At the r2SCAN+rVV10 level, Bi23MoAs8Te24 [P1] (remark: the magnetic order is undecided) shows a net spin moment of 0.1 μB per atom. According to r²SCAN, Rb8Pd3PtGe4O16 [P-4] has a net spin moment of 0.0 μB per atom. At the r²SCAN level, Ta2ReOs4GeB2 [P4/mbm] shows a net spin moment of 0.0 μB per atom. According to r²SCAN, Ba5Sr7Sc2In2Ir4O24 [P2] has a net spin moment of 0.0 μB per atom. According to r²SCAN, NiIrO3 [R3c] has a net spin moment of 0.2 μB per atom. According to r2SCAN+rVV10, Ba3O2Te [Cmcm] has a net spin moment of 0.0 μB per atom. According to r2SCAN+rVV10, Ag12Cd6Sn4TaMoTe12Se12 [C2] (remark: the magnetic order is undecided) has a net spin moment of 0.0 μB per atom. At the r2SCAN+rVV10 level, TaFeP [Pnma] shows a net spin moment of 0.0 μB per atom. At the r2SCANh level, PbY8Ta3O21 [C2] shows a net spin moment of 0.0 μB per atom. According to HSE06, ordered Mg1.4Zn0.6NiO3 [I4mm] has a net spin moment of 0.0 μB per atom. According to r2SCAN+U, Cu4O3 [I41/amd] has a net spin moment of 0.0 μB per atom. According to r²SCAN, Nb5Ga2Al15 [Cmmm] has a net spin moment of 0.0 μB per atom. According to r2SCAN+rVV10, Cd30InRuTe24Se8 [Cmm2] (remark: the magnetic order is undecided) has a net spin moment of 0.0 μB per atom. According to r²SCAN, Hf3Os4Sn [P4/mmm] has a net spin moment of 0.0 μB per atom. At the r2SCAN+rVV10 level, GdBi17Te17Se18S [Cm] (remark: the magnetic order is undecided) shows a net spin moment of 0.1 μB per atom. At the r²SCAN level, PbZn2GeO6 [R3] shows a net spin moment of 0.0 μB per atom.